FeVO4 (iron vanadate) (space group I41md) by r2SCAN+U => density 4.69 g/cm³ [experimental value: FeVO4 (P-1): density = 3.6 g/cm³]
CoPt3O6 (space group Cmmm) by HSE06 => volume 11.0 Å³/atom
antifluorite K2Se (space group Fm-3m) by HSE06, on r2SCAN+rVV10's cells => HSE06 gap's slope with pressure 135.2 meV per GPa
RhF7 (space group Imm2) by r2SCAN => volume 14.6 Å³/atom
SrYAuTe3 (space group Cmcm) by r2SCAN+rVV10 => volume 30.1 Å³/atom
Cs2CoMn2S4 (space group C222) by r2SCAN => density 4.08 g/cm³, energy above competing phases 26 meV/atom, cohesive energy 3.85 eV/atom
SrPt2Zn2 (space group I4/mmm), nonmagnetic calculation by r2SCAN => volume 19.7 Å³/atom
Mn3Se2S (space group P-62m) by r2SCAN+rVV10 => largest altermagnetic splitting 1.01 eV, mean altermagnetic splitting 0.206 eV, lead of the best altermagnetic order over the best other 34.0 meV per magnetic atom
NbFeP (space group Pnma) by r2SCAN => bulk modulus 265 GPa
BaCuF5 (space group C2/c) by r2SCAN => magnetic moment 0.00 μB/atom
Na8Li3Au5O8 (space group Pm) by r2SCANh => volume 16.0 Å³/atom
InTaF6 (space group R-3) by r2SCAN+U => calculated least direct gap 3.96 eV
TiNi2Si2 (space group I4/mmm) by r2SCAN => density 5.78 g/cm³, cohesive energy 5.31 eV/atom, states at Fermi level 0.71 per eV per atom
PbInO2Cl (space group P4mm) by r2SCAN+rVV10 => magnetic moment 0.00 μB/atom
MgIn2S4 (magnesium indium sulfide) (space group P3m1) by r2SCAN+rVV10 => density 3.83 g/cm³, energy above competing phases 91 meV/atom, cohesive energy 3.74 eV/atom [experimental value: MgIn2S4 (spinel, Fd-3m): density = 4.132 g/cm³ (X-ray density)]
Li2MgTiO4 (space group I-4m2) by r2SCAN => calculated band gap 2.31 eV
CuPtO2 (space group Pmna) by r2SCAN => density 10.24 g/cm³, energy above competing phases -36 meV/atom, cohesive energy 4.49 eV/atom
CoTiO2(OH)3 (space group P1) by r2SCAN+rVV10 => formation energy -1.78 eV/atom
NaLaHf2O6 (space group R3) by G0W0 with spin-orbit coupling => calculated band gap 6.43 eV
Si3H3OBr7·2H2O (space group P1) by r2SCAN+D4 => volume 22.1 Å³/atom
LiZr2Tc (space group Fm-3m) by linear response in PBEsol => electron-phonon coupling λ 0.63
Ni7Rh8Al (space group P-42m) by r2SCAN => largest atomic moment 0.98 μB, magnetisation 0.60 T, size of the spin polarisation at Fermi level 6 %, lead of parallel spins over the best other order 17 meV per magnetic atom
NiIBr (space group Pnma) by r2SCAN+rVV10 => density 5.79 g/cm³, energy above competing phases 51 meV/atom, cohesive energy 3.08 eV/atom
K2PdC2 (space group P-3m1) by r2SCAN+rVV10 => density 2.97 g/cm³, energy above competing phases -6 meV/atom, cohesive energy 4.38 eV/atom